First-principles data

According to r2SCAN meta-GGA, P replacing O in baddeleyite-type HfO2 (on the O site with 3 Hf neighbours at a mean 2.08 Å, net spin 0 μB at charge +3 and 1 μB at charge +2, in a metastable form at charge +3) (remark: it has rearranged away from the named sites; one charge is never the lowest (negative U); one vibration describes it poorly; such barriers missed their lab check, and real ones can be far lower) has a classical electron capture barrier at charge +3 from the configuration coordinate diagram of 0.58 eV and an electron capture barrier from Marcus theory (initial charge state +3) of 0.09 eV.

According to r2SCAN meta-GGA, S replacing O in bixbyite In2O3 (net spin 1 μB at charge +1 and 0 μB at charge 0) (remark: one charge is never the lowest (negative U); the host also self-traps holes; from an extrapolated curve; such barriers missed their lab check, and real ones can be far lower) has a classical thermal barrier for hole capture from the 1D configuration-coordinate model, starting charge state 0 of 0.02 eV and a Marcus barrier height for hole trapping at the defect with charge 0 of 0.04 eV.

According to HISS, the complex formed by B replacing Si and the H interstitial in beta-Si3N4 (net spin 0 μB at charge 0 and 1 μB at charge -1, in a metastable form at charge 0) (remark: a lower electronic state was found; one charge is never the lowest (negative U); the carrier changes its orbital on the way; one vibration describes it poorly; such barriers missed their lab check, and real ones can be far lower) has a classical thermal barrier for hole capture from the 1D configuration-coordinate model, starting charge state -1 of 0.00 eV.

According to r2SCAN meta-GGA, Hf replacing Al in alpha-Al2O3 (net spin 0 μB at charge -1 and 1 μB at charge -2) (remark: one charge would lose its carrier to a band; such barriers missed their lab check, and real ones can be far lower) has a classical electron capture barrier at charge -1 from the configuration coordinate diagram of 0.35 eV.

At the HSE06 hybrid DFT level, Mn replacing Ga in beta-Ga2O3 (on the Ga site with 6 O neighbours at a mean 2.00 Å, net spin 4 μB at charge 0 and 5 μB at charge -1) (remark: the host also self-traps holes; from an extrapolated curve; such barriers missed their lab check, and real ones can be far lower) shows a classical thermal barrier for hole capture from the 1D configuration-coordinate model, starting charge state -1 of 0.76 eV.

At the HSE06 hybrid DFT level, the complex formed by an O-site vacancy and a Si-site vacancy in quartz (SiO2) in P3221, no. 154 (net spin 0 μB at charge +2 and 1 μB at charge +1, in a metastable form at charge +2) (remark: a lower electronic state was found; it has rearranged away from the named sites; one charge is never the lowest (negative U); an unsure charge correction; the carrier changes its orbital on the way; one vibration describes it poorly; from an extrapolated curve; such barriers missed their lab check, and real ones can be far lower) shows a classical thermal barrier for hole capture from the 1D configuration-coordinate model, starting charge state +1 of 1.71 eV and a Marcus barrier height for hole trapping at the defect with charge +1 of 0.54 eV.

At the HISS level, N on Ga's site in wurtzite GaN in P63mc (net spin 1 μB at charge +1 and 0 μB at charge 0) (remark: such barriers missed their lab check, and real ones can be far lower) shows a classical electron capture barrier at charge +1 from the configuration coordinate diagram of 0.82 eV and an electron capture barrier from Marcus theory (initial charge state +1) of 0.42 eV.

According to HISS, the complex formed by a substitutional Ga impurity and the C interstitial in diamond cubic Si (net spin 0 μB at charge +1 and 1 μB at charge 0, in a metastable form at charge 0) (remark: it has rearranged away from the named sites; one vibration describes it poorly; from an extrapolated curve; such barriers missed their lab check, and real ones can be far lower) has a classical electron capture barrier at charge +1 from the configuration coordinate diagram of 0.02 eV and an electron capture barrier from Marcus theory (initial charge state +1) of 0.02 eV.

At the r2SCAN meta-GGA level, the complex formed by Sn replacing In and an O-site vacancy in indium gallium zinc oxide InGaZnO4 in P2/m, no. 10 (with its cations ordered, on the In site with 6 O neighbours at a mean 2.19 Å and the O site with 3 In + 1 Zn neighbours at a mean 2.12 Å, net spin 1 μB at charge +2 and 0 μB at charge +1) (remark: one charge is never the lowest (negative U); the pair isn't bound at some charges; such barriers missed their lab check, and real ones can be far lower) shows a classical electron capture barrier at charge +2 from the configuration coordinate diagram of 0.00 eV, an electron capture barrier from Marcus theory (initial charge state +2) of 0.00 eV and a Marcus barrier height for hole trapping at the defect with charge +1 of 0.01 eV.

At the HISS level, the Ag interstitial in 4H-SiC (net spin 1 μB at charge 0 and 0 μB at charge -1, in a metastable form at charge 0) (remark: one charge is never the lowest (negative U); such barriers missed their lab check, and real ones can be far lower) shows a classical electron capture barrier at charge 0 from the configuration coordinate diagram of 0.47 eV, an electron capture barrier from Marcus theory (initial charge state 0) of 0.31 eV and a Marcus barrier height for hole trapping at the defect with charge -1 of 2.05 eV.

At the r2SCAN meta-GGA level, a vacancy of O in wurtzite ZnO in P63mc (net spin 0 μB at charge +2 and 1 μB at charge +1) (remark: one charge is never the lowest (negative U); from an extrapolated curve; such barriers missed their lab check, and real ones can be far lower) shows a classical electron capture barrier at charge +2 from the configuration coordinate diagram of 0.11 eV, an electron capture barrier from Marcus theory (initial charge state +2) of 0.12 eV and a Marcus barrier height for hole trapping at the defect with charge +1 of 0.00 eV.

At the r2SCAN meta-GGA level, Mo replacing Zr in baddeleyite (ZrO2) (net spin 0 μB at charge +2 and 1 μB at charge +1) (remark: such barriers missed their lab check, and real ones can be far lower) shows a classical electron capture barrier at charge +2 from the configuration coordinate diagram of 0.83 eV and an electron capture barrier from Marcus theory (initial charge state +2) of 0.91 eV.

At the HISS level, the complex formed by a substitutional Sn impurity and a Ge vacancy in diamond-cubic Ge (net spin 1 μB at charge -1 and 0 μB at charge -2) (remark: it has rearranged away from the named sites; depends on the cell's size; from an extrapolated curve; such barriers missed their lab check, and real ones can be far lower) shows a classical electron capture barrier at charge -1 from the configuration coordinate diagram of 1.92 eV.

At the HISS level, a P-site vacancy in zinc-blende InP in F-43m, no. 216 (net spin 1 μB at charge +2 and 0 μB at charge +1) (remark: one charge is never the lowest (negative U); one vibration describes it poorly; such barriers missed their lab check, and real ones can be far lower) shows a classical thermal barrier for hole capture from the 1D configuration-coordinate model, starting charge state +1 of 0.06 eV.